the potassium thallium iodide KTlI2 (C2/m) was studied in r2SCAN meta-GGA, where its hole effective mass (harmonic mean over directions) equals 1.083 m0, its G_VRH equals 6.35 GPa, its Hill-averaged Young's modulus equals 16.56 GPa, its polycrystalline Poisson's ratio ν (Hill average) equals 0.305, its longitudinal acoustic velocity (polycrystalline average) equals 2.206 km s⁻¹ and its polycrystalline transverse sound velocity equals 1.169 km s⁻¹. W2S3Te (P2/m) was studied in rVV10, where its hole effective mass (harmonic mean over directions) equals 0.821 m0, its G_VRH equals 34.08 GPa, its Hill-averaged Young's modulus equals 84.27 GPa and its polycrystalline Poisson's ratio ν (Hill average) equals 0.236. Within GFN1-xTB (tight binding), the lithium silver chloride LiAg3Cl4 (I-42m) is found to have a hole effective mass (harmonic mean over directions) of 2.774 m0, a G_VRH of 5.37 GPa, a Hill-averaged Young's modulus of 15.38 GPa, an elastic constant C11 of 42.52 GPa, an elastic constant C12 of 36.31 GPa and an elastic constant C13 of 35.81 GPa. Within r2SCAN meta-GGA, Mg2Ge2SbAs2P (C2) is found to have a hole effective mass (harmonic mean over directions) of 0.198 m0, a G_VRH of 27.89 GPa, a Hill-averaged Young's modulus of 72.15 GPa, an alloy formation enthalpy from the I212121 parent compounds MgGeSbAs and MgGeAsP of 0.781 meV per atom, a polycrystalline Poisson's ratio ν (Hill average) of 0.293 and a longitudinal acoustic velocity (polycrystalline average) of 4.854 km s⁻¹. Within DFT-LDA, an atomically thin sheet of PbAt2 (P63mc) (1 layer) is found to have a hole effective mass (harmonic mean over directions) of 0.968 m0. Within r2SCAN meta-GGA, CsRbPtBi2 (Cmcm) (remark: doubtful) is found to have a hole effective mass (harmonic mean over directions) of 0.981 m0. Within r2SCAN meta-GGA, the titanium indium gallium selenide Ti6InGaSe (F-43m) (remark: doubtful: the gap is so narrow that the bands may be inverted) is found to have a hole effective mass (harmonic mean over directions) of 0.526 m0. Li2PbGeSe4 (I-42m) was studied in r2SCAN meta-GGA, where its hole effective mass (harmonic mean over directions) equals 0.580 m0. Fr2NaAsBr6 (Fm-3m) was studied in r2SCAN+D3(BJ)+SOC, where its hole effective mass (harmonic mean over directions) equals 2.178 m0. Within r2SCAN meta-GGA, the aluminum indium gallium phosphide AlIn3Ga6P10 (P1) is found to have a hole effective mass (harmonic mean over directions) of 0.277 m0 and an alloy formation enthalpy from the Imm2 parent compounds In2Ga3P5 and Al2Ga3P5 of 0.542 meV per atom. the yttrium manganese gallium oxide YMn3Ga4O12 (Im-3) was studied in DFT (PBEsol) (remark: not the ground state), where its hole effective mass (harmonic mean over directions) equals 2.623 m0, its G_VRH equals 98.86 GPa, its Hill-averaged Young's modulus equals 256.7 GPa, its elastic constant C11 equals 335.3 GPa, its elastic constant C12 equals 150.8 GPa and its elastic constant C44 equals 103.5 GPa. Cs2Cu2Cd2SeS3 (Cm) was studied in DFT (PBEsol) (remark: doubtful), where its hole effective mass (harmonic mean over directions) equals 1.202 m0. α-SrUO4 was studied in rMS-RPBEl (remark: doubtful), where its hole effective mass (harmonic mean over directions) equals 1.524 m0. Within r2SCAN+D3(BJ), an atomically thin sheet of HfNAt (Pmmn) (2 layers) is found to have a hole effective mass (harmonic mean over directions) of 0.229 m0. Within MS-PBEl, the potassium silver zirconium sulfide KAg3ZrS4 (P-43m) is found to have a hole effective mass (harmonic mean over directions) of 0.845 m0. Within AK13, GaAl3InBP6 (Cm) is found to have a hole effective mass (harmonic mean over directions) of 0.532 m0. Within LAK, HfSn2GeO8 (Cmmm) is found to have a hole effective mass (harmonic mean over directions) of 1.696 m0. Ag4Ga4Se7S (P1) was studied in DFT (PBEsol), where its hole effective mass (harmonic mean over directions) equals 0.163 m0, its G_VRH equals 19.16 GPa, its Hill-averaged Young's modulus equals 51.97 GPa, its Γ-point frequency of the computational cell's topmost phonon branch equals 336.3 cm⁻¹, its alloy formation enthalpy from the Pna21 parent compounds AgGaS2 and AgGaSe2 equals 0.947 meV per atom and its polycrystalline Poisson's ratio ν (Hill average) equals 0.356. La2In2Zn2TeSe5 (Pm) was studied in AM05, where its hole effective mass (harmonic mean over directions) equals 0.571 m0. Within WC, Ga2Al3P3Sb2 (Imm2) is found to have a hole effective mass (harmonic mean over directions) of 0.203 m0. AgSbO2 (P21/m) was studied in r2SCAN meta-GGA, where its hole effective mass (harmonic mean over directions) equals 0.873 m0, its G_VRH equals 19.43 GPa, its Hill-averaged Young's modulus equals 49.18 GPa, its Γ-point frequency of the computational cell's topmost phonon branch equals 694.9 cm⁻¹, its polycrystalline Poisson's ratio ν (Hill average) equals 0.266 and its longitudinal acoustic velocity (polycrystalline average) equals 3.122 km s⁻¹. An atomically thin sheet of InSbSe3 (Cmc21) (2 layers) was studied in rVV10, where its hole effective mass (harmonic mean over directions) equals 0.360 m0. the magnesium telluride MgTe (Cmc21) was studied in DFT-LDA, where its hole effective mass (harmonic mean over directions) equals 0.430 m0, its G_VRH equals 12.03 GPa, its Hill-averaged Young's modulus equals 32.76 GPa, its polycrystalline Poisson's ratio ν (Hill average) equals 0.362, its longitudinal acoustic velocity (polycrystalline average) equals 3.810 km s⁻¹ and its polycrystalline transverse sound velocity equals 1.772 km s⁻¹. KVCl6 (Imm2) was studied in r2SCAN meta-GGA (remark: doubtful), where its hole effective mass (harmonic mean over directions) equals 1.524 m0.